| Crystal | Space group | Method | Result |
|---|---|---|---|
| tetragonal TlHo₃(AsO₄)₄ | P-4m2 | r2SCAN+rVV10 | enthalpy of formation -2.3 eV per atom |
| hexagonal Ba₂BiAlO₆ | P6₃mc | DFT (r2SCAN) | modulus of rigidity (G) 80 GPa; elastic modulus (E) 199 GPa |